Simulation summary

## the reaction RhCl(PF3)2* → Rh(PF3)2* + Cl* on Rh(111) precovered with 23.5 B per nm², 1.57 nm² cell
r2SCAN+rVV10//rev-vdW-DF2 results
remark: the same calculation in rev-vdW-DF2 missed its lab check on clean surfaces' barriers; the surface itself rearranges; a bond is so stretched that an adsorbate may be little more than its pieces; the layer rearranges into a higher form than its reference, and a lower one may exist; it may split as it lands; the layer has a lower arrangement that the search missed; the search may have missed a lower arrangement of the layer; no saddle, and the path may rise further; the slab's lower magnetic state isn't used
energy of the highest point on the proposed path relative to the adsorbed reactant: 0.19 eV

## N2O* → NO* + N* on Mo(110) already carrying 10.7 × 10¹⁴ O adatoms/cm², 1.12 nm² cell
r2SCAN+rVV10//rev-vdW-DF2 results
remark: the same calculation in rev-vdW-DF2 missed its lab check on clean surfaces' barriers; the layer rearranges into a higher form than its reference, and a lower one may exist; an adsorbed state may be short-lived; it may split as it lands; the layer has a lower arrangement that the search missed; the barrier may be far too high, as the path may not begin at the reactant's lowest pose; the barrier may be far too high, as the top wasn't joined to the reactant; no saddle, as the path falls straight to the products
energy of the highest point on the proposed path relative to the adsorbed reactant: 0.82 eV